Q: What does DFT-r2SCAN give for a neutral vacancy on the arsenic sublattice (V_As) (next to 3 Ga and 1 In) in monoclinic In6GaAs2Sb5 (space group Cm, #8) (42-atom cell)?
A: The avg. 1NN radial relaxation around the defect (+ outward, − inward) is -0.081 angstrom and the largest displacement of a host atom is 1.160 angstrom.

Q: What does DFT-r2SCAN give for a neutral vacancy on the palladium sublattice (V_Pd) (6-fold site) in orthorhombic Pd3ZnO6 (space group Cmmm, #65) (40-atom cell)?
A: The avg. 1NN radial relaxation around the defect (+ outward, − inward) is 0.163 angstrom and the largest displacement of a host atom is 0.305 angstrom.

Q: What does DFT-r2SCAN give for a neutral In-on-Sc antisite in ScCuIn (space group P31m) (27-atom cell)?
A: The avg. 1NN radial relaxation around the defect (+ outward, − inward) is 0.033 angstrom and the largest displacement of a host atom is 0.149 angstrom.

Q: What does DFT-r2SCAN give for neutral antisite zinc on the indium sublattice (Zn_In) in tetragonal ZnIn2Se4 (space group P-42m, #111) (28-atom cell)?
A: The avg. 1NN radial relaxation around the defect (+ outward, − inward) is -0.134 angstrom and the largest displacement of a host atom is 0.137 angstrom.

Task: estimate the DFT-r2SCAN result for a neutral vacancy on the yttrium sublattice (V_Y) in hexagonal LaYO3 (space group P-6m2, #187) (30-atom cell).
Answer: avg. 1NN radial relaxation around the defect (+ outward, − inward) 0.216 angstrom and largest displacement of a host atom 0.268 angstrom

Q: What does DFT-r2SCAN give for a neutral vacancy on the platinum sublattice (V_Pt) (site 3 of 4) in tetragonal Mg2Pt9Sn (space group P4/mmm, #123) (24-atom cell)?
A: The avg. 1NN radial relaxation around the defect (+ outward, − inward) is -0.018 angstrom and the largest displacement of a host atom is 0.092 angstrom.

Q: What does DFT-r2SCAN give for a neutral Ir-on-Co antisite in Ir2Rh9Co (space group P4/mmm) (48-atom cell) (remark: not the ground state)?
A: The avg. 1NN radial relaxation around the defect (+ outward, − inward) is 0.012 angstrom and the largest displacement of a host atom is 0.025 angstrom.

Q: What does DFT-HSE06 give for a neutral P vacancy in ZnPVO5 (space group C2/c) (32-atom cell)?
A: The avg. 1NN radial relaxation around the defect (+ outward, − inward) is 0.281 angstrom and the largest displacement of a host atom is 0.370 angstrom.